Relaxed structures from a DFT study of these cases:
- solid Cd(diglyme)(hfac)2; molecular crystal
- gaseous Cd(diglyme)(hfac)2

They can include metastable forms, forms that only their symmetry keeps from distorting, and reference structures, such as a clean host or a free molecule. Many lattices were held, and may come from another functional.

The crystal (CdC16H16O7F12), relaxed in rev-vdW-DF2 with the lattice free:
{"group": "P-1", "cell": {"a": 12.854, "b": 12.939, "c": 14.73, "alpha": 78.88, "beta": 77.75, "gamma": 76.42}, "sites": [["C", "2i", 0.012, 0.2839, 0.8957], ["C", "2i", 0.0338, 0.2754, 0.6438], ["C", "2i", 0.0552, 0.9425, 0.6414], ["C", "2i", 0.0679, 0.2489, 0.7386], ["C", "2i", 0.1078, 0.7391, 0.4334], ["C", "2i", 0.1194, 0.7403, 0.6736], ["C", "2i", 0.1481, 0.0495, 0.0787], ["C", "2i", 0.1481, 0.8418, 0.6433], ["C", "2i", 0.1508, 0.3742, 0.3874], ["C", "2i", 0.1569, 0.5365, 0.7028], ["C", "2i", 0.1853, 0.4511, 0.2978], ["C", "2i", 0.1949, 0.4182, 0.2107], ["C", "2i", 0.1969, 0.6437, 0.6749], ["C", "2i", 0.2102, 0.9323, 0.1025], ["C", "2i", 0.2106, 0.7822, 0.4145], ["C", "2i", 0.2175, 0.4842, 0.1245], ["C", "2i", 0.2209, 0.4398, 0.0334], ["C", "2i", 0.243, 0.7618, 0.8985], ["C", "2i", 0.2543, 0.9414, 0.8225], ["C", "2i", 0.3241, 0.9155, 0.0832], ["C", "2i", 0.3567, 0.7027, 0.91], ["C", "2i", 0.3602, 0.0871, 0.2655], ["C", "2i", 0.3713, 0.1561, 0.5872], ["C", "2i", 0.3839, 0.1206, 0.4222], ["C", "2i", 0.3927, 0.8148, 0.1009], ["C", "2i", 0.3933, 0.7517, 0.3342], ["C", "2i", 0.4238, 0.126, 0.3256], ["C", "2i", 0.431, 0.1581, 0.4841], ["C", "2i", 0.4398, 0.4563, 0.4154], ["C", "2i", 0.4708, 0.4829, 0.2487], ["C", "2i", 0.4831, 0.1901, 0.9281], ["C", "2i", 0.498, 0.4244, 0.1651], ["Cd", "2i", 0.1991, 0.6975, 0.2171], ["Cd", "2i", 0.3868, 0.7523, 0.6787], ["F", "2i", 0.0432, 0.0794, 0.3591], ["F", "2i", 0.0447, 0.991, 0.7183], ["F", "2i", 0.0482, 0.052, 0.0604], ["F", "2i", 0.0498, 0.5481, 0.743], ["F", "2i", 0.0505, 0.4191, 0.4324], ["F", "2i", 0.0773, 0.0161, 0.5639], ["F", "2i", 0.1336, 0.1045, 0.1522], ["F", "2i", 0.142, 0.5022, 0.9856], ["F", "2i", 0.1439, 0.2757, 0.3714], ["F", "2i", 0.1709, 0.4879, 0.625], ["F", "2i", 0.2022, 0.1054, 0.0022], ["F", "2i", 0.2061, 0.337, 0.0476], ["F", "2i", 0.2148, 0.467, 0.7646], ["F", "2i", 0.2208, 0.3572, 0.4488], ["F", "2i", 0.2784, 0.0386, 0.3164], ["F", "2i", 0.2795, 0.1144, 0.6057], ["F", "2i", 0.3153, 0.1716, 0.2053], ["F", "2i", 0.3184, 0.4436, 0.9753], ["F", "2i", 0.3412, 0.258, 0.6095], ["F", "2i", 0.4269, 0.264, 0.8679], ["F", "2i", 0.4285, 0.0156, 0.212], ["F", "2i", 0.4372, 0.0972, 0.6481], ["F", "2i", 0.4475, 0.2191, 0.0158], ["F", "2i", 0.4545, 0.0944, 0.9313], ["H", "2i", 0.0149, 0.1978, 0.9226], ["H", "2i", 0.0211, 0.3628, 0.6188], ["H", "2i", 0.0337, 0.737, 0.6948], ["H", "2i", 0.0469, 0.7801, 0.4869], ["H", "2i", 0.0523, 0.667, 0.0598], ["H", "2i", 0.0758, 0.1618, 0.765], ["H", "2i", 0.0911, 0.304, 0.8947], ["H", "2i", 0.0964, 0.2328, 0.5924], ["H", "2i", 0.1238, 0.6514, 0.458], ["H", "2i", 0.1469, 0.2719, 0.7333], ["H", "2i", 0.181, 0.3388, 0.2097], ["H", "2i", 0.1813, 0.9772, 0.8695], ["H", "2i", 0.1941, 0.7042, 0.8936], ["H", "2i", 0.1946, 0.8699, 0.3897], ["H", "2i", 0.203, 0.8047, 0.9587], ["H", "2i", 0.2452, 0.767, 0.4795], ["H", "2i", 0.2588, 0.9894, 0.7523], ["H", "2i", 0.3109, 0.0881, 0.4504], ["H", "2i", 0.3281, 0.9391, 0.8505], ["H", "2i", 0.3552, 0.6471, 0.9769], ["H", "2i", 0.3612, 0.9847, 0.0532], ["H", "2i", 0.3626, 0.516, 0.4171], ["H", "2i", 0.392, 0.8371, 0.3055], ["H", "2i", 0.3934, 0.5415, 0.2472], ["H", "2i", 0.4105, 0.7589, 0.9068], ["H", "2i", 0.4191, 0.7344, 0.4034], ["H", "2i", 0.4337, 0.393, 0.4764], ["H", "2i", 0.438, 0.3742, 0.1679], ["H", "2i", 0.4495, 0.701, 0.2859], ["H", "2i", 0.4637, 0.4745, 0.752], ["H", "2i", 0.4925, 0.5043, 0.5852], ["H", "2i", 0.4997, 0.4831, 0.0997], ["O", "2i", 0.0137, 0.6912, 0.1975], ["O", "2i", 0.0664, 0.7608, 0.3467], ["O", "2i", 0.1493, 0.8656, 0.1382], ["O", "2i", 0.198, 0.5385, 0.3163], ["O", "2i", 0.2359, 0.5784, 0.1091], ["O", "2i", 0.2418, 0.863, 0.6167], ["O", "2i", 0.2455, 0.8358, 0.8118], ["O", "2i", 0.2874, 0.7273, 0.3443], ["O", "2i", 0.2996, 0.6304, 0.6528], ["O", "2i", 0.3677, 0.7245, 0.1346], ["O", "2i", 0.3961, 0.6428, 0.8324], ["O", "2i", 0.461, 0.4053, 0.3327], ["O", "2i", 0.4841, 0.8036, 0.5317], ["O", "2i", 0.4943, 0.8396, 0.7236]]}

A free molecule (16 C, 1 Cd, 12 F, 16 H and 7 O atoms), relaxed in rev-vdW-DF2:
52
pbc="F F F"
H -2.672 -1.58 -3.65
H 2.194 3.765 1.753
H 4.215 -0.607 -0.941
H 2.963 0.47 -1.656
H 2.84 -1.313 -1.878
H -3.971 0.153 1.569
H -2.954 1.308 0.642
H -2.433 0.788 2.282
H 3.55 -1.885 1.078
H 2.293 -2.632 0.024
H -2.128 -2.634 0.791
H -2.988 -1.88 2.175
H 1.697 -2.729 2.464
H 1.697 -0.929 2.527
H -0.738 -0.938 2.961
H -0.765 -2.741 2.891
F -3.371 2.021 -3.559
F -4.438 1.046 -1.903
F -4.301 0.057 -3.859
F -0.747 -4.179 -2.209
F 0.605 -3.353 -3.734
F -1.539 -3.549 -4.158
F 3.167 4.802 -0.079
F 1.88 4.53 -1.835
F 3.599 3.196 -1.516
F 1.683 3.396 4.001
F -0.35 2.574 4.105
F 1.387 1.231 4.226
O -1.642 0.911 -1.687
O 0.099 -1.502 -1.79
O 1.118 2.036 -0.888
O 0.1 1.166 1.76
C -1.983 -1.113 -2.952
C 1.617 2.979 1.274
C -2.291 0.176 -2.479
C -0.835 -1.826 -2.585
C 1.685 2.864 -0.127
C 0.854 2.134 2.084
O 2.356 -0.549 0.011
O -2.225 -0.598 0.707
O 0.227 -1.791 1.318
C -3.61 0.823 -2.968
C -0.636 -3.234 -3.19
C 2.589 3.868 -0.886
C 0.902 2.355 3.612
C 3.146 -0.505 -1.192
C -2.938 0.474 1.354
C 2.511 -1.791 0.71
C -2.119 -1.791 1.501
C 1.549 -1.807 1.872
C -0.827 -1.812 2.291
Cd -0.023 0.147 -0.266

A free molecule (16 C, 1 Cd, 12 F, 16 H and 7 O atoms), relaxed in rev-vdW-DF2:
52
pbc="F F F"
H 2.64 -3.719 -1.389
H -2.151 2.031 3.665
H -4.275 -0.812 -0.559
H -3.056 -1.531 0.552
H -2.948 -1.848 -1.218
H 2.948 0.588 1.3
H 2.513 2.205 0.648
H 4.016 1.369 0.084
H -3.519 1.107 -1.936
H -2.315 -0.042 -2.631
H 2.128 0.479 -2.648
H 3.067 1.865 -1.999
H -1.599 2.353 -2.856
H -1.597 2.517 -1.062
H 0.864 2.833 -1.108
H 0.881 2.64 -2.902
F 3.246 -3.501 2.27
F 4.345 -1.937 1.187
F 4.177 -3.957 0.337
F 0.739 -2.255 -4.05
F -0.539 -3.867 -3.272
F 1.628 -4.168 -3.439
F -3.227 0.309 4.793
F -2.07 -1.544 4.603
F -3.749 -1.153 3.239
F -1.295 4.299 1.017
F -1.485 4.219 3.205
F 0.504 4.197 2.277
O 1.523 -1.731 1.045
O -0.146 -1.88 -1.409
O -1.206 -0.755 2.093
O -0.047 1.785 1.084
C 1.932 -3.022 -0.95
C -1.596 1.479 2.911
C 2.195 -2.534 0.343
C 0.809 -2.662 -1.703
C -1.739 0.079 2.872
C -0.789 2.2 2.027
O -2.373 0.052 -0.55
O 2.233 0.538 -0.612
O -0.189 1.19 -1.849
C 3.499 -3.002 1.034
C 0.668 -3.257 -3.122
C -2.701 -0.573 3.897
C -0.772 3.739 2.153
C -3.219 -1.109 -0.445
C 2.972 1.231 0.412
C -2.498 0.695 -1.825
C 2.163 1.247 -1.859
C -1.481 1.806 -1.901
C 0.914 2.102 -1.935
Cd -0.023 -0.293 0.18
